* Ag2HgGeS4 (I-42m), -1% biaxial strain in the (001) plane: HSE06 hybrid DFT strain perpendicular to the (001) plane 1.287 %
* Cd2OTe (I-42d), -1.5% biaxial strain in the (001) plane: r2SCAN meta-GGA strain perpendicular to the (001) plane 2.291 %
* Sc2InAlN4 (P4mm, tetragonal), (001) in-plane biaxial strain of +0.75%: HSE06 hybrid DFT strain perpendicular to the (001) plane -0.567 %
* K3InBr4 (I4/mmm, tetragonal), (001) in-plane biaxial strain of +1.2%: r2SCAN meta-GGA strain perpendicular to the (001) plane -0.334 %
* Y2SiMoO8 (I-4, tetragonal), (001) in-plane biaxial strain of +2.4%: r2SCAN meta-GGA strain perpendicular to the (001) plane -1.840 %
* PbSe2 (I4/mcm, tetragonal), (001) in-plane biaxial strain of +1.5%: r2SCAN meta-GGA strain perpendicular to the (001) plane -1.314 %
* GaAl2N3 (I4/mmm), +1.6% biaxial strain in the (001) plane: r2SCAN meta-GGA strain perpendicular to the (001) plane -1.313 %